Simulation summary

DFT-r2SCAN gives tetragonal Cu₄PtY₅ [No. 123] a permittivity at 633 nm (ε1) of -3.5 and a permittivity at 633 nm (ε2) of 6.0.